{"formula": "gaseous Mo(C2H4)(CO)4", "case": "name: tetracarbonyl(ethylene)molybdenum", "xc": "B2GP-PLYP-D3(BJ)//ωB97X-D3(BJ)", "remark": "not checked against measurements", "vertical ionization energy [eV]": 8.11, "adiabatic IE [eV]": 7.92, "EA (vertical) [eV]": 1.13, "adiabatic electron affinity [eV]": 1.63, "vertical detachment energy (VDE) of the anion [eV]": 2.06}
{"formula": "gaseous W(NH2)", "case": "name: amidotungsten", "xc": "r2SCAN-D4//ωB97X-D3(BJ)", "remark": "not checked against measurements; a ground state's spin is unsure", "vertical ionization energy [eV]": 6.49, "adiabatic IE [eV]": 6.48, "EA (vertical) [eV]": 0.61, "adiabatic electron affinity [eV]": 0.69}
{"formula": "gaseous AuMe2(PMe3)", "case": "name: dimethyl(trimethylphosphine)gold", "xc": "r2SCAN-D4//ωB97X-D3(BJ)", "remark": "not checked against measurements", "vertical ionization energy [eV]": 6.20, "adiabatic IE [eV]": 5.82, "EA (vertical) [eV]": 0.35, "adiabatic EA (anion relaxes to weakly associated fragments) [eV]": 1.73, "vertical detachment energy (VDE) of the anion as a loosely bound fragment complex [eV]": 3.34}
{"formula": "gaseous CoCp(OH2)", "case": "name: aqua(cyclopentadienyl)cobalt", "xc": "ωB97M-V//ωB97X-D3(BJ)", "remark": "not checked against measurements", "vertical ionization energy [eV]": 5.99, "adiabatic IE [eV]": 5.86, "EA (vertical) [eV]": 0.06, "adiabatic electron affinity (rearranged anion) [eV]": 1.36, "vertical detachment energy of the rearranged negative ion [eV]": 1.51}
{"formula": "gaseous Mg(thd)2", "case": "name: bis(2,2,6,6-tetramethyl-3,5-heptanedionato)magnesium", "xc": "B2GP-PLYP-D3(BJ)//ωB97X-D3(BJ)", "remark": "not checked against measurements", "vertical ionization energy [eV]": 8.25, "adiabatic IE [eV]": 7.74, "adiabatic electron affinity [eV]": 0.08, "vertical detachment energy (VDE) of the anion [eV]": 0.35}
{"formula": "gaseous In(AsH3)", "case": "name: (arsine)indium", "xc": "PBE0-D3(BJ)//ωB97X-D3(BJ)", "remark": "not checked against measurements", "vertical ionization energy [eV]": 5.35, "adiabatic IE [eV]": 5.27, "EA (vertical) [eV]": 0.39, "adiabatic electron affinity [eV]": 0.51, "vertical detachment energy (VDE) of the anion [eV]": 0.50}
{"formula": "gaseous RuOF4", "case": "name: tetrafluorooxoruthenium", "xc": "r2SCAN-D4//ωB97X-D3(BJ)", "remark": "not checked against measurements", "vertical ionization energy [eV]": 11.37, "adiabatic IE [eV]": 11.29, "EA (vertical) [eV]": 2.88}
{"formula": "gaseous tfac", "case": "name: the neutral radical of the trifluoroacetylacetonato ligand", "xc": "B2GP-PLYP-D3(BJ)//ωB97X-D3(BJ)", "remark": "not checked against measurements", "vertical ionization energy [eV]": 10.42, "adiabatic ionization potential with rearrangement of the cation [eV]": 8.84, "EA (vertical) [eV]": 3.26}
{"formula": "gaseous CFClBr2", "case": "name: dibromochlorofluoromethane", "xc": "B2GP-PLYP-D3(BJ)//ωB97X-D3(BJ)", "vertical ionization energy [eV]": 10.67}
{"formula": "gaseous Pt(O2CH)", "case": "name: (formato)platinum", "xc": "CCSD(T)//ωB97X-D3(BJ)", "remark": "not checked against measurements; lacks the spin-orbit correction", "vertical ionization energy [eV]": 9.15}
{"formula": "gaseous SiF3(hfac)", "case": "name: trifluoro(hexafluoroacetylacetonato)silane", "xc": "PBE0-D3(BJ)//ωB97X-D3(BJ)", "remark": "not checked against measurements", "vertical ionization energy [eV]": 11.04, "adiabatic ionization potential with rearrangement of the cation [eV]": 10.39, "EA (vertical) [eV]": 1.71, "adiabatic electron affinity [eV]": 2.91, "vertical detachment energy (VDE) of the anion [eV]": 3.48}
{"formula": "gaseous ZrCl(NH2)3", "case": "name: triamidochlorozirconium", "xc": "PBE0-D3(BJ)//ωB97X-D3(BJ)", "remark": "not checked against measurements", "vertical ionization energy [eV]": 9.14, "adiabatic IE [eV]": 8.47}
{"formula": "gaseous CuCp", "case": "name: (cyclopentadienyl)copper", "xc": "PBE0-D3(BJ)//ωB97X-D3(BJ)", "remark": "not checked against measurements", "vertical ionization energy [eV]": 7.57, "adiabatic IE [eV]": 7.43, "EA (vertical) [eV]": 0.73}
{"formula": "gaseous Ni(CO)2(CNMe)", "case": "name: dicarbonyl(methyl isocyanide)nickel", "xc": "r2SCAN-D4//ωB97X-D3(BJ)", "remark": "not checked against measurements; the double hybrid and the other functionals disagree", "vertical ionization energy [eV]": 7.80, "adiabatic IE [eV]": 7.52}
{"formula": "gaseous RhBr(CO)3", "case": "name: bromotricarbonylrhodium", "xc": "PBE0-D3(BJ)//ωB97X-D3(BJ)", "remark": "not checked against measurements", "vertical ionization energy [eV]": 9.13, "adiabatic IE [eV]": 8.92, "EA (vertical) [eV]": 1.27, "adiabatic electron affinity [eV]": 1.70, "vertical detachment energy (VDE) of the anion [eV]": 2.59}
{"formula": "gaseous InMe2(SH)", "case": "name: dimethyl(sulfanyl)indium", "xc": "r2SCAN-D4//ωB97X-D3(BJ)", "remark": "not checked against measurements", "vertical ionization energy [eV]": 8.98, "adiabatic IE [eV]": 8.48, "adiabatic electron affinity [eV]": 0.71, "vertical detachment energy (VDE) of the anion [eV]": 1.45}
{"formula": "gaseous GeMe3(OiPr)", "case": "name: isopropoxytrimethylgermane", "xc": "r2SCAN-D4//ωB97X-D3(BJ)", "remark": "not checked against measurements", "vertical ionization energy [eV]": 8.64, "adiabatic IE [eV]": 8.37}
{"formula": "gaseous VH", "case": "name: vanadium monohydride", "xc": "B2GP-PLYP-D3(BJ)//ωB97X-D3(BJ)", "remark": "not checked against measurements", "vertical ionization energy [eV]": 6.91, "adiabatic IE [eV]": 6.90, "EA (vertical) [eV]": 0.49, "adiabatic electron affinity [eV]": 0.52, "vertical detachment energy (VDE) of the anion [eV]": 0.55}
{"formula": "gaseous Te(CF3)Cl", "case": "name: chloro(trifluoromethyl)tellurium", "xc": "ωB97M-V//ωB97X-D3(BJ)", "remark": "not checked against measurements", "vertical ionization energy [eV]": 9.24, "adiabatic IE [eV]": 9.09, "EA (vertical) [eV]": 0.92, "adiabatic electron affinity [eV]": 2.04}
{"formula": "gaseous NbFCl3", "case": "name: trichlorofluoroniobium", "xc": "ωB97M-V//ωB97X-D3(BJ)", "remark": "not checked against measurements", "vertical ionization energy [eV]": 8.35, "adiabatic IE [eV]": 8.02, "EA (vertical) [eV]": 1.87, "adiabatic electron affinity [eV]": 2.42, "vertical detachment energy (VDE) of the anion [eV]": 2.84}
{"formula": "gaseous n-C3F7OCF=CF2", "case": "name: perfluoro(propyl vinyl ether)", "xc": "ωB97M-V//ωB97X-D3(BJ)", "vertical ionization energy [eV]": 10.40, "adiabatic IE [eV]": 9.38, "adiabatic electron affinity [eV]": 0.43}
{"formula": "gaseous Ir(acac)3", "case": "name: tris(acetylacetonato)iridium", "xc": "B2GP-PLYP-D3(BJ)//ωB97X-D3(BJ)", "remark": "not checked against measurements", "vertical ionization energy [eV]": 6.86, "adiabatic IE [eV]": 6.63}
{"formula": "gaseous Al(NMe3)", "case": "name: (trimethylamine)aluminium", "xc": "CCSD(T)//ωB97X-D3(BJ)", "remark": "not checked against measurements", "vertical ionization energy [eV]": 4.70, "adiabatic IE [eV]": 4.63}
{"formula": "gaseous TiCpH3", "case": "name: (cyclopentadienyl)trihydridotitanium", "xc": "ωB97M-V//ωB97X-D3(BJ)", "remark": "not checked against measurements", "vertical ionization energy [eV]": 9.72, "adiabatic ionization potential with rearrangement of the cation [eV]": 6.69, "EA (vertical) [eV]": 0.78, "adiabatic electron affinity [eV]": 1.26, "vertical detachment energy (VDE) of the anion [eV]": 1.51}